We ran HSE on the W interstitial in GaN (total spin moment of 1 μB in the +5 charge state and 0 μB in the +4 charge state) (remark: an unsure charge correction) and found that its charge-state transition level (5+/4+) referenced to the VBM is 0.34 eV and its charge-state transition level (5+/4+) under the CBM is 2.87 eV.

We ran HSE06 + a hydrogenic model with r²SCAN's band mass on the Na interstitial in Ge (remark: an unsure finite-size correction; a lower state may be missing; spin-orbit coupling matters here, and is left out; too shallow, from the light mass at Γ; this method missed its lab check) and found that its charge-state transition level (+/0) referenced to the VBM is 0.76 eV and its charge-state transition level (+/0) under the CBM is 0.00 eV.

When the complex formed by a native O interstitial and the H interstitial in hexagonal La2O3 (global-minimum configuration found for each charge state) is calculated with DD-r²SCAN (remark: not checked against measurements), the charge-state transition level (+/−) referenced to the VBM is 2.25 eV, the dε(+1/-1)/dP, referenced to the VBM is 15 meV/GPa and the pressure coefficient of the (+1/-1) transition level relative to the conduction band, as depth below the CBM is -12 meV/GPa.

We ran HSE on substitutional H on the O site in tetragonal PbTiO3 (substitutional site 1b, coordination number 1 with Ti ligands, mean bond length at the site 1.76 Å) (remark: the host's gap is unsure; this method missed its lab check) and found that its charge-state transition level (+/0) referenced to the VBM is 2.33 eV and its charge-state transition level (+/0) under the CBM is 0.82 eV.

When substitutional N on the O site in argutite (GeO2) is calculated with G₀W₀@r²SCAN + r²SCAN relaxation energies (remark: the host's gap may be too narrow; not converged with the cell's size; not checked against measurements), the charge-state transition level (0/−) referenced to the VBM is 2.60 eV.

We ran r²SCAN with HSE06 band edges on interstitial Cl in ferroelectric LiTaO3 (R3c) (remark: a lower state may be missing; a charge may not be stable; the host's gap is unsure; the guest may have taken a host atom's site) and found that its charge-state transition level (3+/2+) referenced to the VBM is 1.88 eV, its charge-state transition level (3+/2+) under the CBM is 3.56 eV, its charge-state transition level (2+/+) referenced to the VBM is 1.92 eV and its charge-state transition level (2+/+) under the CBM is 3.52 eV.

When S atom adsorbed on the surface of a freestanding 1T-HfS2 monolayer is calculated with HSE (remark: such values missed their lab check), the charge-state transition level (2+/0) referenced to the VBM is 0.20 eV, the charge-state transition level (2+/0) under the CBM is 1.98 eV and the vacuum-aligned ε(+2/0) is -6.86 eV.

We ran HSE on the C interstitial in β-Si3N4 (spin-polarized, total moment 1 μB at charge state +1 and 2 μB at charge state 0, not the lowest-energy structure but a metastable one at charge state 0) and found that its charge-state transition level (+/0) referenced to the VBM is 3.02 eV and its charge-state transition level (+/0) under the CBM is 2.75 eV.

We ran PBEsol on r²SCAN geometries on Co_i in amorphous SiO2 (average of the lowest-energy sites of the cells) (remark: not checked against measurements; a learned potential made the glass) and found that its charge-state transition level (2+/+) referenced to the VBM is 1.49 eV.

When Br on Se's site in free-standing monolayer 2H-WSe2 is calculated with rev-vdW-DF2 (remark: such values missed their lab check), the charge-state transition level (+/0) referenced to the VBM is 1.06 eV, the charge-state transition level (+/0) under the CBM is 0.54 eV, the vacuum-aligned ε(+1/0) is -4.26 eV, the charge-state transition level (0/−) referenced to the VBM is 1.52 eV, the charge-state transition level (0/−) under the CBM is 0.08 eV and the vacuum-aligned ε(0/-1) is -3.79 eV.

We ran rev-vdW-DF2 on Pd substituting for W in free-standing monolayer 2H-WS2 (remark: such values missed their lab check) and found that its charge-state transition level (+/0) referenced to the VBM is 0.22 eV, its charge-state transition level (+/0) under the CBM is 1.64 eV, its vacuum-aligned ε(+1/0) is -5.71 eV, its charge-state transition level (0/−) referenced to the VBM is 1.38 eV, its charge-state transition level (0/−) under the CBM is 0.49 eV and its vacuum-aligned ε(0/-1) is -4.55 eV.

We ran dielectric-dependent range-separated hybrid r²SCAN on the Au adatom on free-standing monolayer SnS (puckered) (remark: such values missed their lab check) and found that its charge-state transition level (+/0) referenced to the VBM is 1.48 eV, its charge-state transition level (+/0) under the CBM is 1.60 eV, its vacuum-aligned ε(+1/0) is -4.19 eV, its charge-state transition level (0/−) referenced to the VBM is 1.70 eV, its charge-state transition level (0/−) under the CBM is 1.38 eV and its vacuum-aligned ε(0/-1) is -3.97 eV.